DFT results

| Formula | Case | Method | Remark | Result |
|---|---|---|---|---|
| Si substituting for Ti in a TiN(001)/monoclinic HfO₂(010)/TiN(001) stack | outermost electrode layer at interface 1, site coordinated by 5 N + 1 O, 9.4×10¹³ cm⁻² | HSE06 hybrid DFT | one site in one model; a hybrid's energy for a metal is a doubtful reference; not checked against measurements | energy of formation with respect to silicon and hexagonal close-packed titanium, evaluated at the electrode Fermi level 3.65 eV |
| O vacancy in a stack of monoclinic HfO₂(010) sandwiched between W(110) electrodes, with an excess of 5.6 O per nm² | 9.1 angstrom from the electrode's outer atomic plane at interface no. 2, inside monoclinic HfO₂, bonding partners 3 Hf, 9.4×10¹³ per square centimetre | r2SCAN meta-GGA | one site in one model; not checked against measurements | formation energy at the metal gate Fermi level, chemical potential from O₂ molecules 6.79 eV; energy cost of moving oxygen from this site to an interstitial site deep in the electrode (negative when favourable) 6.95 eV; E(O moved to nearer interface) − E(O at this site) 2.92 eV |
| H interstitial in an Mo(110)/amorphous Al₂O₃/Mo(110) stack | interface 2, 9.0 Å from the electrode's outermost plane, within the amorphous Al₂O₃, 8.9×10¹³ per cm² | HSE06 hybrid DFT | one site in one model; a lone defect's would differ; only one void was searched; not checked against measurements | formation energy at the metal gate Fermi level, chemical potential from H₂ molecules 0.20 eV |
| H interstitial in a TiN(001)/amorphous ZrO₂/TiN(001) stack containing 5.2 additional O per nm² | interface 1, 8.1 Å from the electrode's outermost plane, within the amorphous ZrO₂, 8.6×10¹³ per cm² | LAK | one site in one model; includes a wider rearrangement of the stack; only one void was searched; not checked against measurements | formation energy at the metal gate Fermi level, chemical potential from H₂ molecules 0.16 eV |
| F_O in an MIM capacitor (orthorhombic Hf₀.₅Zr₀.₅O₂ insulator, TiN(111) electrodes) | interface 2, 1.4 Å from the electrode's outermost plane, site bonded to 2 Hf and 3 Ti, 6.3×10¹³ /cm² | LAK | one site in one model; the defect moves or rebonds away from this site; far spins add noise; not checked against measurements | E_f(EF,electrode) relative to molecular F₂ and molecular O₂ 0.85 eV |